DFT results

When a gain peak (mostly the antisymmetric deformation of CH3 bonded to Al) in the infrared difference spectrum (after less before, reacting groups only, field normal to the surface, 20 cm-1 line width) of the step O-H* + AlMe3 → O-AlMe2* + CH4 on amorphous InGaZnO4 with 6.9 OH per nm² (1.2 nm² cell) is calculated with r2SCAN+rVV10 (remark: not checked against measurements; one small patch, and a learned potential made the glass; the product may have lower forms), the ΔIIR gained per cell (equal-height single line) is 2.0 km/mol.
We ran r2SCAN+rVV10 on the removal of one surface atom as Ru(g) on Cl adsorbed on clean RuAl(110), coverage 12.0 nm⁻² (cell area 1.00 nm²) (remark: not checked against measurements; a rebuilt layer, which a real surface needn't reach; an upper bound; r2SCAN+rVV10's magnetism here may be an artefact) and found that its E_removal (easiest site found, any ligands from the surface) is 8.11 eV.
When Ag diffusion via vacancies in CMo (space group P-6m2) (replacing carbon, with a carbon-site vacancy as its partner) is calculated with PBEsol on r2SCAN geometries (remark: not checked against measurements; the host rearranges differently round the pair and the lone vacancy), the binding energy of the solute–vacancy pair (positive values mean binding) is 0.68 eV.
When an O atom (bonded to 2 Ga and 1 Zn at 1.87 to 1.94 Å) in Ga-Zn-O in the amorphous phase (Ga:Zn at. ratio 2:1) (pristine, quenched model 7) is calculated with LAK on r2SCAN geometries (remark: such values missed their lab check; a learned potential made the glass), the C_Q (e²qQ/h) of ¹⁷O is 6.15 MHz.
We ran HSE06 on Be on C's site next to interstitial C in C (space group Fd-3m) (charge -1, spin 1/2, about C1 symmetry, nucleus: C with 3 C at 1.51 to 1.53 Å and 1 Be at 1.65 Å, 2.25 Å from the atom with the most spin) (remark: this charge is never the stable one) and found that its A_iso(¹³C) is 56.4 MHz, its dipolar ¹³C hyperfine coupling constant T (A∥ = a_iso + 2T) is 6.91 MHz, its local spin population from Voronoi analysis is 0.061 electrons, its s-projected spin magnetization within the atom's PAW sphere is 0.008 electrons and its integrated p spin density inside the atomic PAW sphere is 0.035 electrons.
When the gas-phase ligand exchange TaBr5 + SiH2I2 → TaBr4I + SiH2BrI is calculated with ωB97X-D3(BJ), the reacting Ta-Br bond length in reactant 1 is 2.46 angstrom, the Ta–Br Mayer bond order in the first reactant (reacting bond) is 1.15, the q(Ta) (Hirshfeld, reactant 1) is 0.48 e, the separation between the Si and I atoms of the second reactant's reacting bond is 2.41 angstrom, the BO_Mayer(Si–I) of the reacting bond in reactant 2 is 1.18 and the Hirshfeld charge of the silicon atom in the second reactant is 0.24 e.
When an O atom (neighbours In at 2.09 Å (which has 5 O), In at 2.14 Å (5 O), Zn at 2.21 Å (4 O), In at 2.21 Å (5 O); 2.48 Å from the defect) at an O vacancy with one H 2.9 Å away (charge -1; as H on metal; the missing O was bonded to 2 In, 1 Ga and 1 Zn; the metals nearest to the vacant site are Ga at 1.4 Å, In at 2.0 Å, In at 2.2 Å, Zn at 2.4 Å and Ga at 3.2 Å) in amorphous 3:1:1 indium-gallium-zinc oxide is calculated with r2SCAN (remark: such values missed their lab check; a learned potential made the glass; the structure isn't a minimum in HSE06; it may ionize in a larger cell; metals trap two of the electrons, and in HSE06 such forms are almost never as stable as charge +1), the C_Q (e²qQ/h) of ¹⁷O is 3.19 MHz and the asymmetry parameter η of the electric field gradient tensor is 0.56.
We ran HSE06 on a Ga-site vacancy with 2 H atoms added, near the interface of Al2O3 on (0001) GaN (depth 3.4 Å in the GaN, Ga-polar (0001) face against Al2O3, interface 1) (remark: one site in one model) and found that its total spin magnetisation in charge state -1 is 0.00 μ_B.
When W-for-Ga substitution with extra H near the interface of a-SiO2 capping a-InGaZnO4 (model 2) (a-InGaZnO4 side of interface 1, d = 1.8 Å) is calculated with HSE06 (remark: one site in one model; one charge is only metastable; the glass itself may hold the carrier; the passivant doesn't stay bonded at the defect; includes a wider rearrangement of the stack; an unsure charge correction; not checked against measurements), the (+4/+3) charge transition level above the VBM of amorphous InGaZnO4 is 3.23 eV, the (+4/+2) charge transition level above the VBM of amorphous InGaZnO4 is 2.78 eV and the (+2/+1) charge transition level above the VBM of amorphous InGaZnO4 is 3.05 eV.
When O on F's site in CaF2 (space group Fm-3m) (net spin 0 μB at charge +1 and 1 μB at charge 0) is calculated with DD-r2SCAN (remark: a lower electronic state was found; such values missed their lab check), the Eem^vert (e⁻ capture, initial q = +1) is 2.33 eV and the vertical absorption energy for exciting a valence band electron to the defect at charge +1 is 10.44 eV.
When the loss of H⁺ from [Bi(C2HO4)(H2O)6]²⁺ to form [Bi(C2O4)(H2O)6]⁺ in aqueous solution (ligand, in any protonation state: oxalate) is calculated with PBE0-D3(BJ)/SMD//B3LYP-D4 with no outer waters and a literature proton hydration energy (remark: the same calculation in ωB97M-V/SMD missed its lab check; the method's mean absolute error on like measurements is 4.1 log units), the acidity constant pK_a at 25 °C is -3.4.
When the N_As–S_As pair in zinc-blende AsGa (space group F-43m) (charge +1, atom: Ga with 1 N at 2.03 Å, 2 As at 2.48 Å and 1 S at 2.62 Å, 2.0 Å from the defect) is calculated with r2SCAN ΔSCF (remark: such values missed their lab check, which had only other elements; one k-point can split like atoms by about 0.3 eV), the ΔBE(Ga 2p) vs. defect-free bulk is 0.92 eV, the initial-state Ga 2p binding-energy shift with respect to the pristine crystal is 0.73 eV and the final-state relaxation contribution to the Ga 2p BE shift from the perfect-lattice value is 0.19 eV.
We ran HSE06 ΔSCF on a Si atom (bonded to 1 H at 1.57 Å, 2 O at 1.61 to 1.67 Å and 1 Zr at 2.83 Å; bonded to the added H; 0.2 Å into the amorphous SiO2 from the interface) at an O vacancy with added H (charge -1; 0.3 Å into the amorphous SiO2 from the interface) in a stack of orthorhombic Hf0.5Zr0.5O2(100) on amorphous SiO2 (remark: atoms' shifts narrowly missed their lab check; one small model of the interface; the alloy is an ordered stand-in; atoms move off their sites; the frozen core made Si's shifts 12% too large in test molecules) and found that its change in the same atom's Si 2p binding energy on introducing the defect is -2.24 eV.
We ran r2SCAN on cleavage on the (211) plane of Rh (space group Fm-3m) (remark: this method missed its lab check; r2SCAN probably overstates the clean faces' magnetism; leaves out plastic flow and lattice trapping) and found that its mode I critical stress intensity factor from the Griffith criterion, minimized over crack-front directions is 1.52 MPa m^0.5 and its maximum Griffith mode-I fracture toughness over crack-front directions is 1.55 MPa m^0.5.
We ran HSE06 ΔSCF on r2SCAN+rVV10 geometries on a C atom (bonded to 3 H and Si; one of 3 alike) of intact adsorbed SiMe3F on amorphous HfO2 with 6.7 OH groups/nm² (0.84 nm⁻² coverage) (remark: not checked against measurements; one small patch, and a learned potential made the glass) and found that its core-level C 1s binding-energy shift (relative to C bonded to 3 H and Si in gaseous SiMe3F) is -0.81 eV.
When the gas-phase silylation SiF4 + Si2Cl6 → SiCl3SiF3 + SiCl3F is calculated with PBE0-D3(BJ)//ωB97X-D3(BJ) (remark: not checked against measurements), the ΔH_rxn at 298 K is 25.6 kJ mol⁻¹.
We ran r2SCAN+rVV10//rev-vdW-DF2 on CH3N(CH3)CH2CHCH2 adsorbed on the (010) surface of NiSi with mixed Ni/Si termination (lattice parameters b < a < c) (remark: the same calculation in rev-vdW-DF2 missed its lab check) and found that its adsorption energy, with more negative values meaning stronger binding is -3.40 eV and its formation energy relative to CH4(g), NH3(g) and H2(g) is 2.60 eV.
We ran r2SCAN+rVV10 on the etch step (*Si)SiCl3 → *SiCl + SiCl2(g) (SiCl2 leaving; once the site has reacted with 2 HCl) on H-terminated Si(110) (one H per surface Si atom) (in-plane cell area of 1.25 nm²) (remark: other bonds change too) and found that its transition-state shift in the cell's outward dipole moment, referenced to the surface before the step is 0.22 e Å and its partial atomic charge (Hirshfeld) of the reacting Cl in the transition structure is 0.03 e.
When the gas-phase ion-pair formation e⁻ + Ir(NMe2)2 → Ir(NMe2)⁻ + NMe2⁺ (rearranged) + e⁻ is calculated with PBE0-D3(BJ)//ωB97X-D3(BJ) (remark: not checked against measurements), the thermochemical threshold at 0 K is 8.41 eV.
We ran TASK on r2SCAN geometries on AlP (space group F-43m) doped with 3.8×10²⁰ cm⁻³ Zn occupying 1.56% of the Al sublattice (periodic charge-neutral doping, pristine r2SCAN lattice constants, SOC not included) (remark: the same calculation in HSE06 missed its lab check) and found that its hole optical mass is 0.705 m0 and its unscreened plasma frequency is 0.862 eV.
When the N_O–Zn_Ga pair in beta-Ga2O3 (space group C2/m) (charge +2, spin 1, on the Ga site with 4 O at a mean 1.84 Å and the O site with 3 Ga at a mean 1.91 Å, about C1 symmetry, nucleus: Ga with 5 O at 1.89 to 2.04 Å, 2.44 Å from the atom with the most spin) is calculated with HSE06 (remark: the ground state is unsure; the isotropic part lacks core polarization), the gallium-69 hyperfine parameter along the principal axis of weakest coupling is -6.04 MHz, the ⁶⁹Ga A-tensor eigenvalue of intermediate magnitude is -17.2 MHz and the ⁶⁹Ga principal hyperfine coupling constant (largest in magnitude) is -17.5 MHz.
We ran LAK on r2SCAN+rVV10 geometries on HfS2 in space group P-3m1 doped to 3.1×10²⁰ cm⁻³ with Cl on the S sublattice (1.04% of sites) (layered bulk, neutral dopants in a periodic supercell, undoped r2SCAN+rVV10 lattice parameters, without SOC) (remark: the same calculation in HSE06 missed its lab check) and found that its free-carrier optical mass for light polarised along c (rigid-band host, equal electron concentration) is 2.93 m0 and its optical effective mass perpendicular to the c axis (undoped host, rigid bands, same electron concentration) is 0.507 m0.
When Os on Ti's site in tetragonal SrTiO3 (space group I4/mcm) (charge +1, spin 3/2, about C1 symmetry, nucleus: O with 1 Os at 1.93 Å, 1 Ti at 2.06 Å and 2 Sr at 2.73 to 2.75 Å, 1.93 Å from the atom with the most spin) is calculated with DD-PBE0 on HSE06 geometries (remark: some of the distortion may be the host's own), the ¹⁷O A_iso is -2.57 MHz, the ¹⁷O dipolar hyperfine coupling T (A∥ = a_iso + 2T) is 4.57 MHz, the eQV_zz/h at the ¹⁷O nucleus is -4.01 MHz and the local spin population from Voronoi analysis is 0.171 electrons.
When the ligand transfer F* + SiBr(CH3)3 → Br* + SiF(CH3)3, which hands Br to a top Li atom (originally bonded to 5 F) on LiF surface with (100) orientation (cell area 1.18 nm²) is calculated with r2SCAN+rVV10 (remark: this method missed its lab check on barriers; the product has a lower form), the largest cumulative energy rise from any state to a later one on the reaction and desorption pathway is 1.75 eV.
When O interstitial (O_i) near the interface, m-HfO2(001) on a-SiO2 (0.3 Å into the monoclinic HfO2 from interface 2, bonded to 2 O at charge +2, bonded to 2 Hf + 1 Si at charge -2) is calculated with r2SCAN (remark: one site in one model; the same calculation in HSE06 missed its lab check), the effective electron correlation energy, U_eff, of the defect in charge state -1 is -0.28 eV.
When Mo(CH2CHCH2)4 + SiH2Cl2 → Mo(CH2CHCH2)3Cl + SiH2ClCH2CHCH2 (gas-phase ligand exchange) is calculated with PBE0-D3(BJ)//ωB97X-D3(BJ) (remark: not checked against measurements), the ΔH_rxn at 298 K is 19.0 kJ mol⁻¹.
We ran DD-RSH-CAM on Fe_Mg in MgO2Zn (space group Pmc2_1) (atomically ordered alloy) and found that its r_min(Fe–O), charge state q = +1 is 1.89 angstrom, its Fe displacement from the ideal lattice site, charge state +1 is 0.01 angstrom, its r_min(Fe–O), charge state q = 0 is 2.00 angstrom and its Fe displacement from the ideal lattice site, charge state 0 is 0.04 angstrom.
We ran r2SCAN+rVV10//rev-vdW-DF2 on CHCCHCH2CHC/Pt(111) (remark: the same calculation in rev-vdW-DF2 missed its lab check) and found that its formation energy referenced to gas-phase CH4 and H2 is 6.06 eV.
We ran r2SCAN on an N dangling bond (backed by two Si) with added H near the interface of Si3N4 on the polar faces of Al0.25Ga0.75N (3.4 Å into the amorphous Si3N4 from interface 2, the N face, (000-1), of Al0.25Ga0.75N against Si3N4) (remark: one site in one model; a lower structure may be missing; a form with H as a separate proton is probably lower; not checked against measurements) and found that its binding energy of H relative to an interstitial H 5.7 Å into the amorphous Si3N4, EF at the valence-band maximum of Al0.25Ga0.75N (positive = bound) is 0.24 eV.
We ran HSE06 on the N_S–O_S pair in 2H-MoS2 (space group P6_3/mmc) (2H polytype, at the measured lattice, charge -1, C3v symmetry, local vibrational mode: the 2nd highest of 3, 2-fold degenerate) and found that its ω_harm is 552 cm-1.
We ran r2SCAN+rVV10 on the etch step (*N)2SiF2 + HF(g) + NH3(g) → (*N)SiF3 + *NH + NH3(g) (HF breaking the Si-N back bond, with NH3 as the proton's relay; once the site has reacted with 1 HF; the site also has a dative bond to *NH) on amorphous Si3N4 with 4.3 NH2 and 4.3 NH per nm² (at the Si that starts bonded to F at 1.64, F at 1.68, N at 1.86, N at 1.96 and N at 1.96 Å, whose 1.86 Å bond breaks, 1.16 nm² cell) (remark: one patch of a glass that a learned potential made; one site of one small amorphous model; the surface is metastable, as it has a lower form) and found that its computed HOMO–LUMO gap of the thin slab before the step, including surface states is 3.72 eV.
We ran r2SCAN on HSE06 geometries on the Al_La–O_i pair in hexagonal La2O3 (charge +1, spin 1/2, about C1 symmetry, nucleus: O with 4 La at 2.36 to 2.41 Å and 1 O at 2.71 Å, 2.71 Å from the atom with the most spin) (remark: in a test radical the isotropic part was over 25% off the all-electron value) and found that its ¹⁷O A_iso is -8.95 MHz and its ¹⁷O dipolar hyperfine coupling T (A∥ = a_iso + 2T) is -7.62 MHz.